According to r2SCAN molecular dynamics, the recoil ejection of SiCl3 from the surface of dimerized Si(100) (2×1) precovered with one H per dimer atom and loaded with an additional 5.1 HCl per nm² (recoil: 4.402 eV to whole SiCl3, direction: outward normal, surface attachment: 1 Si-Si bond, depth of group's Si below highest atom: 1.07 Å, cell: 1.18 nm², temperature: 0 K, one trajectory) has a restoring force on the SiCl3 group at t = 20.59 fs of 1.93 eV/Å, a restoring force on the SiCl3 group at t = 44.79 fs of 2.11 eV/Å, a restoring force on the SiCl3 group at t = 73.39 fs of 2.13 eV/Å, a restoring force on the SiCl3 group at t = 112.99 fs of 1.83 eV/Å and a restoring force on the SiCl3 group at t = 194.39 fs of 0.24 eV/Å.